{"compound": "chromyl fluoride", "space_group": "P2_1/c", "system": "selenium dopant on an oxygen site (site 1 of 2), 1 in 16", "method": "rVV10", "remark": "doubtful: a label or description may not fit the structure that was computed", "substitutional energy [eV]": 2.44}
{"compound": "MgLa3Bi5", "space_group": "P63/mcm", "system": "Cd substituting for Bi (8-fold site), 1 in 20", "method": "LDA", "remark": "doubtful: it includes the strain energy of another functional's geometry", "substitutional energy [eV]": 0.46}
{"compound": "Pd5Sn", "space_group": "R32", "system": "gold dopant on a palladium site (next to 10 Pd and 2 Sn), 1 in 20", "method": "r2SCAN", "substitutional energy [eV]": 0.09}
{"compound": "Cu2Al5", "space_group": "R-3m", "system": "Sn substituting for Al (next to 12 Al), 1 in 35", "method": "PET-OMAD-S (machine-learned potential)", "substitutional energy [eV]": 0.78}
{"compound": "La2Ni3IrGe4", "space_group": "P-4m2", "system": "manganese dopant on a nickel site (5-fold site), 1 in 12", "method": "PBEsol", "substitutional energy [eV]": 1.38}
{"compound": "high-temperature barium metasilicate", "system": "selenium dopant on an oxygen site (site 2 of 3), 1 in 24", "method": "r²SCAN+D3(BJ)", "substitutional energy [eV]": 3.75}
{"compound": "ordered Cd0.5Hg0.5S0.25Se0.75", "space_group": "R3m", "system": "phosphorus dopant on a selenium site (next to 3 Cd and 1 Hg), 1 in 12", "method": "r2SCAN", "substitutional energy [eV]": 1.89}
{"compound": "BaMoO3", "space_group": "P6_3/mmc", "system": "antimony dopant on a molybdenum site, 1 in 8", "method": "BEEF-vdW", "remark": "doubtful: it includes the strain energy of another functional's geometry", "substitutional energy [eV]": 3.27}